With r²SCAN molecular dynamics, we obtain for one impact of a neutral 25 eV Ar atom on Si(100)-(2×1), with one OH and one H on each dimer, and every OH on the same side of the row (incident along the normal, aimed at a point 0.1 Å from the highest Si atom, on a line that passes 0.97 Å from H 2.0 Å above the top and 0.73 Å from O 1.5 Å above the top, slab at 0 K, depths below the host's highest atom, negative above it) (remark: the total energy wasn't well conserved; one trajectory, not a mean) a kinetic energy of the substrate at t = 354.4 fs of 6.17 eV and a kinetic energy of the substrate at t = 395.7 fs of 5.39 eV. Calculations on one impact of a neutral 25 eV Ar atom on rearranged form of bare β-Si3N4(0001) (incident along the normal, on a line that passes 0.67 Å from N 0.5 Å below the top and 1.64 Å from Si 0.9 Å below the top, slab at 0 K, depths below the host's highest atom, negative above it) with r²SCAN molecular dynamics (remark: one trajectory, not a mean) yield a kinetic energy of the substrate at t = 295.5 fs of 4.82 eV. With r²SCAN molecular dynamics, we obtain for one impact of a neutral 15 eV Ar atom on bare TiN(100) (incident along the normal, aimed at a point 0.1 Å from the highest Ti atom, on a line that passes 0.10 Å from Ti 0.2 Å below the top and 0.10 Å from N 2.2 Å below the top, slab at 0 K, depths below the host's highest atom, negative above it) (remark: one trajectory, not a mean) a kinetic energy of the substrate at t = 1.3 fs of 0.00 eV, a kinetic energy of the substrate at t = 8.9 fs of 0.00 eV, a kinetic energy of the substrate at t = 16.6 fs of 0.00 eV, a kinetic energy of the substrate at t = 24.2 fs of 0.01 eV, a kinetic energy of the substrate at t = 32.7 fs of 0.73 eV and a kinetic energy of the substrate at t = 36.7 fs of 3.71 eV. Calculations on one impact of a neutral 50 eV Ar atom on tetragonal α-cristobalite SiO2(101) with single silanols (4.9 per square nanometre) and 2.5 added HF per square nanometre (normal incidence at 0 K, aimed 0.1 Å off the highest Si, the path missing an F 0.4 Å above the top by 0.65 Å and an Si 1.1 Å below the top by 0.10 Å, z measured downward from the host's highest atom, negative above it) with r²SCAN molecular dynamics (remark: the total energy wasn't well conserved; one trajectory, not a mean) yield a kinetic energy of the substrate at t = 226.9 fs of 12.67 eV and a kinetic energy of the substrate at t = 550.6 fs of 3.75 eV. With r²SCAN molecular dynamics, we obtain for one impact of a neutral 50 eV Ar atom on clean Mo(110) (incident angle 75° (0° = normal), undeflected path 1.79 Å from one Mo and 1.24 Å from a second, both in the top layer, sample at 0 K, depths referenced to the topmost host atom, negative outward) (remark: one trajectory, not a mean) a kinetic energy of the substrate at t = 205.2 fs of 0.56 eV. With r²SCAN molecular dynamics, we obtain for one impact of a neutral 25 eV Xe atom on fluorinated monoclinic HfO2(-111) surface with 18.3 F atoms per nm² (θ = 0°, impact point 0.1 Å from the uppermost Hf atom, impact parameter 0.54 Å to an F at +1.8 Å and 0.10 Å to an Hf at 0 Å relative to the top, Ts = 0 K, depth positive below the highest host atom, negative above) (remark: the total energy wasn't well conserved; one trajectory, not a mean) a kinetic energy of the substrate at t = 1.3 fs of 0.00 eV, a kinetic energy of the substrate at t = 11.6 fs of 0.00 eV, a kinetic energy of the substrate at t = 22.3 fs of 0.04 eV, a kinetic energy of the substrate at t = 33.2 fs of 1.20 eV, a kinetic energy of the substrate at t = 47.1 fs of 8.26 eV and a kinetic energy of the substrate at t = 63.7 fs of 8.57 eV. Calculations on one impact of a neutral 15 eV Ar atom on GaN(0001), with three Cl for every four top Ga atoms (incident along the normal, aimed at a point 0.1 Å from the middle of the widest gap between the top atoms, on a line that passes 0.89 Å from Ga 0.1 Å below the top and 0.96 Å from N 0.7 Å below the top, slab at 0 K, depths below the host's highest atom, negative above it) with r²SCAN molecular dynamics (remark: one trajectory, not a mean) yield a kinetic energy of the substrate at t = 244.3 fs of 5.16 eV. Calculations on one impact of a neutral 25 eV Ar atom on clean Al(111) (perpendicular incidence, nominal impact point 0.1 Å from the topmost Al, incidence axis 0.10 Å from Al in the top layer and 1.54 Å from Al 2.5 Å below that layer, Ts = 0 K, depth zero at the host's topmost atom and increasing into the bulk) with r²SCAN molecular dynamics (remark: one trajectory, not a mean) yield a kinetic energy of the substrate at t = 68.5 fs of 11.61 eV, a kinetic energy of the substrate at t = 111.9 fs of 6.65 eV, a kinetic energy of the substrate at t = 154.7 fs of 6.96 eV, a kinetic energy of the substrate at t = 197.6 fs of 5.61 eV, a kinetic energy of the substrate at t = 256 fs of 5.34 eV and a kinetic energy of the substrate at t = 283.3 fs of 3.87 eV.